DFT results

atomic H on CH₃-precovered Mo(110) (7.1 CH₃/nm²) (lateral cell area: 1.12 nm²) was studied in rev-vdW-DF2, where its net Bader charge on the adsorbate equals -0.44 e, its work function change on adsorption equals 0.00 eV and its highest harmonic wavenumber of the adsorbate equals 1277 cm-1.
Within rev-vdW-DF2, CoH(PF₃)₂* on Al/Co-terminated CoAl(110) (remark: some starts fell apart, so it may be short-lived) is found to have a net Bader charge on the adsorbate of -0.64 e, a work function change on adsorption (one adsorbate per 0.91 nm²) of 0.51 eV and a highest harmonic wavenumber of the adsorbate of 1430 cm-1.